Crystal & Space group & System & Theory & Remark & Result \\
\hline
Co5In & P-62m & - & HSE06 hybrid DFT & - & DOS within ~0.2 eV of E_F 0.288 states/eV per atom; spin polarization P close to the Fermi level -22.57 %; maximum local spin moment 2.047 Bohr magnetons \\
Pd₃S₂ & R32 & - & DFT-LDA & - & DOS within ~0.2 eV of E_F 0.329 states/eV per atom; isotropically averaged Drude plasma energy 3.149 eV; bare in-plane plasma frequency ω_p,ab 3.083 eV; c-axis Drude plasma frequency 3.277 eV; direction-averaged resistivity scaling figure of merit (ρ_0λ) 22.55 10⁻¹⁶ Ω m²; ρλ perpendicular to the c-axis 22.91 10⁻¹⁶ Ω m² \\
RuP & Pnma & - & r2SCAN meta-GGA & - & DOS within ~0.2 eV of E_F 0.521 states/eV per atom \\
In₄BP₄Sb & R3m & at a pressure of 3 GPa & HSE06 hybrid DFT & doubtful & DOS within ~0.2 eV of E_F 0.067 states/eV per atom \\
ScZr₃ & Pmm2 & in the YZr₃ lattice & DFT-LDA & doubtful: the average over energy may be far from the value at the Fermi level itself, and can even change the other way & DOS within ~0.2 eV of E_F 1.052 states/eV per atom; average v_F 2.317 10⁵ m/s \\
SrZn₃Al₄ & P4/mmm & - & r2SCAN meta-GGA & - & DOS within ~0.2 eV of E_F 0.280 states/eV per atom \\
Ta₄Nb₃ & P6/mmm & -3.6% biaxial strain in (0001), no Poisson relaxation & SCAN & - & DOS within ~0.2 eV of E_F 0.761 states/eV per atom \\
Ca₂GaGe & Amm2 & - & PBEsol+SOC & - & DOS within ~0.2 eV of E_F 0.327 states/eV per atom; average v_F 4.220 10⁵ m/s \\
YZnNiGe₂ & I4̄m2 & - & r2SCAN meta-GGA & - & DOS within ~0.2 eV of E_F 0.222 states/eV per atom; isotropically averaged Drude plasma energy 4.123 eV; bare in-plane plasma frequency ω_p,ab 4.373 eV; c-axis Drude plasma frequency 3.569 eV; direction-averaged resistivity scaling figure of merit (ρ_0λ) 20.76 10⁻¹⁶ Ω m²; ρλ perpendicular to the c-axis 19.43 10⁻¹⁶ Ω m² \\
MoIr & P4/mmm & - & DFT-LDA & - & DOS within ~0.2 eV of E_F 0.534 states/eV per atom; average v_F 7.191 10⁵ m/s \\
NbNi₄ & I4/m & - & WC & - & DOS within ~0.2 eV of E_F 1.190 states/eV per atom \\
Ti₂AlC & R3̄m & - & r2SCAN+SOC & - & DOS within ~0.2 eV of E_F 0.326 states/eV per atom; average v_F 4.364 10⁵ m/s \\
BaIr₂Ru & R3m & - & r2SCAN meta-GGA & - & DOS within ~0.2 eV of E_F 1.175 states/eV per atom; average v_F 2.701 10⁵ m/s \\
MgNbCuNi & F4̄3m & - & HSEsol & - & DOS within ~0.2 eV of E_F 0.288 states/eV per atom; average v_F 3.768 10⁵ m/s \\
HfTiZnCu & P4mm & - & r2SCAN meta-GGA & - & DOS within ~0.2 eV of E_F 0.345 states/eV per atom; average v_F 4.831 10⁵ m/s; isotropically averaged Drude plasma energy 3.694 eV; bare in-plane plasma frequency ω_p,ab 4.180 eV; c-axis Drude plasma frequency 2.446 eV; direction-averaged resistivity scaling figure of merit (ρ_0λ) 19.02 10⁻¹⁶ Ω m² \\
Al₄BAs₃Bi₂ & R3m & - & r2SCAN+D3(BJ)-ATM & - & DOS within ~0.2 eV of E_F 0.057 states/eV per atom \\
MgIr₂Sn₂ & P3̄m1 & -1.5% biaxial strain parallel to (112̄0) & optB88-vdW & - & DOS within ~0.2 eV of E_F 0.414 states/eV per atom \\
ScAgGa2 & P4/mmm & - & r2SCAN meta-GGA & - & DOS within ~0.2 eV of E_F 0.460 states/eV per atom; average v_F 7.003 10⁵ m/s \\
ZrVW₂ & P4/mmm & in the NbVW₂ lattice & LAK & - & DOS within ~0.2 eV of E_F 1.177 states/eV per atom; average v_F 4.456 10⁵ m/s \\
SrPb₂Bi & P4/mmm & +1.6% biaxial strain parallel to (110) & sX-LDA & doubtful & DOS within ~0.2 eV of E_F 0.510 states/eV per atom \\
ZrCuSn & P6₃mc & +1.5% biaxial strain in (0001), no Poisson relaxation & DFT-LDA & - & DOS within ~0.2 eV of E_F 0.387 states/eV per atom \\
WSTe & P3̄m1 & - & r2SCAN+rVV10+SOC & - & DOS within ~0.2 eV of E_F 0.287 states/eV per atom \\
Ti₂Ni₂Ga & Cmmm & - & DFT (PBEsol) & - & DOS within ~0.2 eV of E_F 0.938 states/eV per atom; Hill-averaged shear modulus G_H 49.85 GPa; Hill-averaged Young's modulus 133.0 GPa; isotropically averaged Drude plasma energy 4.135 eV; direction-averaged resistivity scaling figure of merit (ρ_0λ) 9.205 10⁻¹⁶ Ω m²; Poisson's ratio from the Hill-averaged bulk and shear moduli 0.334 \\
FeRu3Al4 & P4/mmm & - & DFT-LDA & - & DOS within ~0.2 eV of E_F 0.866 states/eV per atom; spin polarization P close to the Fermi level -24.32 %; maximum local spin moment 1.405 Bohr magnetons \\
Fe4Co5 & I4/mmm & - & DFT (PBEsol) & - & DOS within ~0.2 eV of E_F 0.933 states/eV per atom; spin polarization P close to the Fermi level -19.71 %; Hill-averaged shear modulus G_H 82.74 GPa; Hill-averaged Young's modulus 219.2 GPa; c11 350.7 GPa; c12 102.3 GPa \\
beta-tungsten monoboride & Cmcm & +0.5% uniaxial strain parallel to [001] & HSE06 hybrid DFT & - & DOS within ~0.2 eV of E_F 0.318 states/eV per atom; average v_F 7.705 10⁵ m/s \\
Mo₃S₅Te & P31m & in the Hf₃S₅Te lattice & r2SCAN+rVV10 & doubtful: a control may not isolate what it is meant to, or may not be quite as described & DOS within ~0.2 eV of E_F 0.593 states/eV per atom \\
Ni₃In & Pm3̄m & +2% uniaxial strain parallel to [110] & r2SCAN+rVV10 & - & DOS within ~0.2 eV of E_F 0.693 states/eV per atom; average v_F 2.932 10⁵ m/s; spin polarization P close to the Fermi level -63.72 %; maximum local spin moment 0.366 Bohr magnetons; E_strain 3.067 meV atom⁻¹; stress along the uniaxial loading direction (positive for tension) 3.808 GPa \\
Cr3N2 & R-3m & - & r2SCAN+rVV10 & - & DOS within ~0.2 eV of E_F 0.689 states/eV per atom; spin polarization P close to the Fermi level 63.30 %; maximum local spin moment 2.451 Bohr magnetons \\
TaNb₃AsN₃ & Pmm2 & - & OFR2 & - & DOS within ~0.2 eV of E_F 0.435 states/eV per atom \\
AgAl7 & P2/m & - & WC & - & DOS within ~0.2 eV of E_F 0.389 states/eV per atom \\
TaNbMo3 & I4mm & - & DFT (PBEsol) & - & DOS within ~0.2 eV of E_F 0.536 states/eV per atom; Hill-averaged shear modulus G_H 101.1 GPa; Hill-averaged Young's modulus 266.8 GPa; c11 441.0 GPa; c12 148.3 GPa; c13 154.2 GPa \\